low-density amorphous InGaZnO₄ (5.53 g/cm³), In atom (bonded to 5 O; 3.66 Å from the defect) at interstitial H (charge -1; as a hydroxyl; nearest metals In at 2.6 Å, Ga at 2.6 Å, Ga at 3.1 Å, In at 3.3 Å and Ga at 3.4 Å)
functional: LAK on r2SCAN geometries
remark: such values missed their lab check, which had only other elements; a learned potential made the glass; metals trap two of the electrons, and in HSE06 such forms are almost never as stable as charge +1
¹¹⁵In nuclear quadrupole coupling constant (C_Q): -199 MHz